First-principles data

PBEsol ΔSCF on r²SCAN geometries run on zircon (ZrSiO4), defect pair of phosphorus at the silicon position and aluminum at the silicon position (P_Si–Al_Si), charge 0, atom: P with 4 O at 1.54 Å, part of the defect (remark: such values missed their lab check, which had only other elements) finished: P 2p core-level shift with respect to P_Si in the +1 charge state = -0.26 eV
r²SCAN ΔSCF run on zinc-blende GaP [F-43m], Si on Ga's site next to Si on Ga's site, charge 0, atom: P with 2 Si at 2.25 to 2.28 Å and 2 Ga at 2.39 Å, 2.3 Å from the defect (remark: such values missed their lab check, which had only other elements; one k-point can split like atoms by about 0.3 eV) finished: P 2p BE shift vs. pristine crystal = 0.28 eV, initial-state P 2p binding-energy shift with respect to the pristine crystal = 0.35 eV, core-hole screening component of the phosphorus 2p XPS chemical shift vs. the defect-free crystal = -0.07 eV
PBEsol ΔSCF on r²SCAN geometries run on 4H-SiC, defect pair of phosphorus at the silicon position and germanium at the silicon position (P_Si–Ge_Si), 4H polytype, charge +1, on the Si site with 4 C at 1.89 to 1.90 Å and the Si site with 4 C at 1.88 to 1.89 Å, atom: P with 4 C at 1.81 to 1.82 Å, part of the defect (remark: such values missed their lab check, which had only other elements) finished: P 2p core-level shift with respect to P_Si in the +1 charge state = -0.02 eV